## ordered Sr0.25Ca0.75F2 (Pm-3m, #221)
DFT-r2SCAN results
Vzz(Sr): 0.00 ×10²¹ V/m²
Vzz(Ca): -0.83 ×10²¹ V/m²
Ca-site field-gradient asymmetry parameter: 0.00
unsigned quadrupole coupling constant (QCC) of Ca: 0.820 MHz
highest Ca NQR frequency: 0.176 MHz
Vzz(F): -1.17 ×10²¹ V/m²

## AgPd4Sc (C2/m, #12)
DFT-r2SCAN results
Vzz(Sc): 1.43 ×10²¹ V/m²
Sc-site field-gradient asymmetry parameter: 0.38
unsigned quadrupole coupling constant (QCC) of Sc: 7.61 MHz
highest Sc NQR frequency: 1.61 MHz
Vzz(Ag): 8.11 ×10²¹ V/m²
Ag-site field-gradient asymmetry parameter: 0.32

## SnO4Se (Ima2, #46)
DFT-r2SCAN results
number of electrons in occupied 2p states per O atom: 4.9
band center ε_2p − E_VBM of occupied O states: -2.68 eV

## Bi2AgSbS6 (R3, #146)
r²SCAN+rVV10 results
stiffness matrix element C11: 87.4 GPa
stiffness matrix element C12: 64.8 GPa
stiffness matrix element C13: 30.2 GPa
stiffness matrix element C33: 43.0 GPa
stiffness matrix element C44: 14.5 GPa
stiffness matrix element C14: -0.4 GPa